compound & symmetry & functional & remark & top optical phonon [cm⁻¹] \\
\hline
TeMoO$_{6}$ & P6/mmm, #191 & PET-OMAD-S (machine-learned potential) & without LO-TO splitting & 921 \\
ZrSnSe$_{4}$ & P2/m, #10 & PBE+D3(BJ) & without LO-TO splitting & 244 \\
ScAu$_{2}$ & I4/mmm, #139 & revPBE & without LO-TO splitting & 183 \\
Ag$_{2}$Se & I4/mmm, #139 & GGA-PBE & without LO-TO splitting & 68 \\